Simulation summary

HSE06 predicts that the As_{Si} defect in β-Si3N4 [P6_3/m] (net spin 0 μB at charge +1 and 1 μB at charge 0) (remark: one charge is never the lowest (negative U); such barriers missed their lab check, and real ones can be far lower) has an electron capture barrier E_b (classical, CCD, initial charge state q = +1) of 0.22 eV, an E_b (Marcus), electron capture, q = +1 of 0.06 eV, a height of the crossing point above the initial-state minimum in the configuration coordinate diagram, hole capture at q = 0 of 0.92 eV and a non-radiative hole-capture barrier by Marcus theory, starting from charge state 0 of 0.79 eV.
HISS predicts that the Ru_{i} defect in monoclinic HfO2 [P2_1/c] (net spin 1 μB at charge +3 and 2 μB at charge +2) (remark: a lower electronic state was found; the spin is unsure; from an extrapolated curve; such barriers missed their lab check, and real ones can be far lower) has an electron capture barrier E_b (classical, CCD, initial charge state q = +3) of 0.51 eV.
HISS gives Hg on Ga's site in InGaZnO4 [P2/m] (with its cations ordered, net spin 0 μB at charge +1 and 1 μB at charge 0) (remark: a lower electronic state was found; such barriers missed their lab check, and real ones can be far lower) an electron capture barrier E_b (classical, CCD, initial charge state q = +1) of 1.33 eV, an E_b (Marcus), electron capture, q = +1 of 1.62 eV, a height of the crossing point above the initial-state minimum in the configuration coordinate diagram, hole capture at q = 0 of 0.01 eV and a non-radiative hole-capture barrier by Marcus theory, starting from charge state 0 of 0.01 eV.
HSE06 predicts that the Se_{O} defect in α-quartz SiO2 (net spin 1 μB at charge +1 and 0 μB at charge 0) (remark: such barriers missed their lab check, and real ones can be far lower) has a height of the crossing point above the initial-state minimum in the configuration coordinate diagram, hole capture at q = 0 of 0.35 eV and a non-radiative hole-capture barrier by Marcus theory, starting from charge state 0 of 0.30 eV.
HSE06 predicts that the Se_{O} defect in corundum (Al2O3) (net spin 1 μB at charge +3 and 0 μB at charge +2, in a metastable form at charge +3) (remark: one charge is never the lowest (negative U); such barriers missed their lab check, and real ones can be far lower) has a height of the crossing point above the initial-state minimum in the configuration coordinate diagram, hole capture at q = +2 of 0.00 eV and a non-radiative hole-capture barrier by Marcus theory, starting from charge state +2 of 0.01 eV.
HSE06 predicts that the B_{i} defect in zinc-blende SiGe [F-43m] (an ordered alloy, net spin 0 μB at charge +1 and 1 μB at charge 0, in a metastable form at charge 0) (remark: one charge is never the lowest (negative U); such barriers missed their lab check, and real ones can be far lower) has a height of the crossing point above the initial-state minimum in the configuration coordinate diagram, hole capture at q = 0 of 0.75 eV.
r2SCAN gives the Rh_{Zr} defect in monoclinic ZrO2 (net spin 1 μB at charge -2 and 0 μB at charge -3) (remark: one charge is never the lowest (negative U); such barriers missed their lab check, and real ones can be far lower) an electron capture barrier E_b (classical, CCD, initial charge state q = -2) of 0.02 eV and an E_b (Marcus), electron capture, q = -2 of 0.01 eV.
r2SCAN gives the Cu_{Ga} defect in β-Ga2O3 (on the Ga site with 6 O neighbours at a mean 2.00 Å, net spin 2 μB at charge 0 and 1 μB at charge -1) (remark: from an extrapolated curve; such barriers missed their lab check, and real ones can be far lower) an electron capture barrier E_b (classical, CCD, initial charge state q = 0) of 0.03 eV.
HSE06 gives the Te_{Si} defect in diamond cubic Si (net spin 1 μB at charge +1 and 0 μB at charge 0) (remark: from an extrapolated curve; such barriers missed their lab check, and real ones can be far lower) an electron capture barrier E_b (classical, CCD, initial charge state q = +1) of 0.37 eV.
r2SCAN predicts that F on N's site in wurtzite GaN [P63mc] (net spin 0 μB at charge +2 and 1 μB at charge +1) (remark: one charge is never the lowest (negative U); one vibration describes it poorly; such barriers missed their lab check, and real ones can be far lower) has a height of the crossing point above the initial-state minimum in the configuration coordinate diagram, hole capture at q = +1 of 0.32 eV.
DD-r2SCAN gives the Vac_{O} defect in hexagonal La2O3 (on the O site with 6 La neighbours at a mean 2.73 Å, net spin 0 μB at charge +2 and 1 μB at charge +1, in a metastable form at charge +2) (remark: from an extrapolated curve; such barriers missed their lab check, and real ones can be far lower) an electron capture barrier E_b (classical, CCD, initial charge state q = +2) of 0.43 eV.
DD-r2SCAN gives the Se_{C} defect in 4H-SiC (on the hexagonal site of C, net spin 1 μB at charge +1 and 0 μB at charge 0) (remark: from an extrapolated curve; such barriers missed their lab check, and real ones can be far lower) an electron capture barrier E_b (classical, CCD, initial charge state q = +1) of 0.04 eV.
HSE06 predicts that the Vac_{O}–Vac_{O} complex in cubic In2O3 (net spin 1 μB at charge +3 and 0 μB at charge +2, in a metastable form at charge +3) (remark: one charge is never the lowest (negative U); the pair isn't bound at some charges; from an extrapolated curve; such barriers missed their lab check, and real ones can be far lower) has an electron capture barrier E_b (classical, CCD, initial charge state q = +3) of 0.25 eV.
HISS predicts that Li on In's site in zinc-blende InP [F-43m] (net spin 1 μB at charge -1 and 0 μB at charge -2) (remark: such barriers missed their lab check, and real ones can be far lower) has an electron capture barrier E_b (classical, CCD, initial charge state q = -1) of 0.20 eV.